First-principles data

GGA-PBEsol predicts that AlIn₈As₉ (space group Cm, #8) (middle dopant–dopant configuration) has an E_int of the pair (< 0 for attraction) of -0.044 eV. r²SCAN predicts that a (11-20) film of YbZnSn (about 9 Å thick, with Pb for the outermost Sn) has a density of states within about 0.2 eV of the Fermi energy of 2.284 states/eV per atom. rVV10 predicts that a neutral Rh vacancy in BaRh2F12 (space group P-1) (30-atom cell) (remark: doubtful: the result may have an error that comes from the set-up or the analysis) has a computed widest DOS gap near the Fermi level E_F of 0.487 eV. TM predicts that neutral O in an interstitial position in Cd₄Zn₂S₃Te₃ (space group P3m1, #156) (36-atom cell, μ_i = μ_i(pure element)) (remark: doubtful: it includes the strain energy of another functional's geometry) has a ΔE_f of -0.5 eV. r2SCAN+rVV10 gives a neutral Nb vacancy (site 3 of 3) in HfNb6AlC4 (space group P-6m2) (48-atom cell, from the pure elements) a ΔE_f of 5.5 eV. GGA-PBEsol predicts that a neutral La-on-In antisite (next to 6 In, 6 La and 2 Sr) in SrLa5In6 (space group Immm) (24-atom cell) has a density of states within about 0.4 eV of the Fermi energy of 0.849 states/eV per atom. HSE predicts that the (010) facet of MnRhP (space group Pnma, #62) (film thickness 7.2 Å) (remark: doubtful: the result may owe much to the strain of another method's geometry) has a total magnetic moment per atom of 1.2 μ_B/atom. GGA-PBEsol predicts that a film with its surfaces parallel to the (101) planes of Zr₃Fe₂Au (≈9-Å-thick layer with the outermost Fe substituted by Co, indices in the ordered crystal's lattice basis) has a density of states within about 0.2 eV of the Fermi energy of 1.024 states/eV per atom, a spin polarisation in the vicinity of the Fermi level of 20.92 % and a highest spin magnetic moment among all atomic sites of 0.691 μB.